{"formula": "Sb2SeTe2", "case": "2D sheet, +3.6% in-plane biaxial strain", "xc": "r2SCAN+D3(BJ)", "calculated band gap [eV]": 0.8}
{"formula": "VO2", "sg": "I4_1/amd", "xc": "DFT-PBE", "density of states within about 0.2 eV of the Fermi level [states/eV per atom]": 0.605, "spin polarisation near the Fermi level [%]": 98.98, "largest spin moment on one atom [μB]": 1.205}
{"formula": "Al3Ga2P3As2", "sg": "R3m", "case": "(0001) plane strained biaxially by +1.5%", "xc": "DFT-PBE", "hole mass (harmonic mean over directions) [m_e]": 0.216, "energy relative to the unstrained cell [meV/atom]": 4.902, "mean in-plane stress, positive in tension [GPa]": 2.403}
{"formula": "AlYO3", "sg": "I4/mcm", "xc": "LAK", "remark": "doubtful", "hole mass (harmonic mean over directions) [m_e]": 1.020}
{"formula": "AlBNP", "sg": "P-6m2", "xc": "HSE06@PBE", "calculated band gap [eV]": 1.2}
{"formula": "Mg2SiGeO6", "sg": "R3", "xc": "DFT-r2SCAN", "remark": "doubtful: it includes the strain energy of another functional's geometry", "formation energy [eV/atom]": -2.6}
{"formula": "RbLuSbI", "sg": "R3m", "case": "at 4 GPa", "xc": "DFT-PBE", "volume [Å³/atom]": 34}
{"formula": "InLuSi2O7", "sg": "C2", "xc": "DFT-PBEsol", "remark": "without LO-TO splitting", "highest zone-center phonon frequency [cm-1]": 1084}
{"formula": "W4SeTe7", "sg": "Pm", "xc": "PBE+D3(BJ)", "density of states within about 0.4 eV of the Fermi level [states/eV per atom]": 0.285}
{"formula": "geikielite (TiMgO3)", "sg": "R-3", "xc": "HSEsol", "calculated band gap [eV]": 5.1, "measured": "band gap 3.7 eV (298 K)"}
{"formula": "In5CuSe8", "sg": "P-42m", "xc": "DFT-PBEsol", "volume [Å³/atom]": 27}
{"formula": "Li2NiAlO4", "sg": "C2/m", "case": "+3% biaxial strain in the (001) plane, other dimensions held", "xc": "PET-OMat-S (machine-learned potential)", "energy relative to the unstrained cell [meV/atom]": 13.21, "mean in-plane stress, positive in tension [GPa]": 7.723}